Simulation summary

HSE06 run on Ga4AlBN6 in R3 finished: formation energy = -0.69 eV/atom
r2SCAN+D3(BJ) run on Bi2Te2Se in Cm finished: formation energy = -0.32 eV/atom; vs lab value: Bi2Te2Se (R-3m): formation enthalpy = -112 kJ/mol
rVV10 run on Sr2TeI2 in R-3m finished: formation energy = -1.94 eV/atom
r2SCAN run on Pt4SnSi3S4 in P1 finished: formation energy = -0.76 eV/atom
MACE-MPA-0 (machine-learned potential) run on LaNi2B2 in C2/c finished: formation energy = -0.48 eV/atom
PBEsol run on ScInSe3 in P21/m finished: formation energy = -1.09 eV/atom
HSE06 run on Hf4GaSnN2 in P-6m2 (remark: doubtful: it includes the strain energy of another functional's geometry) finished: formation energy = -1.11 eV/atom
optB88-vdW run on MgSiPAs in I212121 (remark: doubtful: it includes the strain energy of another functional's geometry) finished: formation energy = -0.41 eV/atom
PBEsol run on InAlGa2O6 in Cm finished: formation energy = -2.11 eV/atom
HSE06 run on Na2NiO2 in R-3m (remark: doubtful: it relaxed to a cell whose proportions differ from the given one's by over 8%) finished: formation energy = -1.11 eV/atom
PET-OMat-S (machine-learned potential) run on TaTi3C2 in Pm finished: formation energy = -0.64 eV/atom
WC run on Hf3ZrN4 in Pmm2 (remark: doubtful: it includes the strain energy of another functional's geometry) finished: formation energy = -1.86 eV/atom
r2SCAN run on Ga3BNSb3 in Cm finished: formation energy = 0.12 eV/atom
PBEsol run on CsH2P in Cm finished: formation energy = -0.31 eV/atom
SevenNet-l3i5 (machine-learned potential) run on Rb2AgF5 in P4/mmm finished: formation energy = -2.01 eV/atom
BLYP run on Ba2AlTaO6 in Fm-3m (remark: doubtful: it includes the strain energy of another functional's geometry) finished: formation energy = -3.18 eV/atom
r2SCAN+SOC run on Zr2Zn2Ag2InAl in P-4m2 finished: formation energy = -0.14 eV/atom
MACE-MPA-0 (machine-learned potential) run on TiNbSi in I4mm finished: formation energy = -0.47 eV/atom
PBEsol run on Sc2O2Se in P-3m1 finished: formation energy = -3.03 eV/atom
r2SCAN run on Mg6Pd2Ga in P-3m1 finished: formation energy = -0.36 eV/atom
r2SCAN run on Ca2LaTaSe6 in R-3 finished: formation energy = -1.67 eV/atom
r2SCAN+rVV10 run on HfCo2Au in P4/mmm finished: formation energy = -0.23 eV/atom
MACE-MPA-0+D3(BJ) (machine-learned potential) run on Ba2SbAsO6 in Fm-3m finished: formation energy = -2.17 eV/atom
PBEsol run on Ti5Cr in P-1 finished: formation energy = 0.05 eV/atom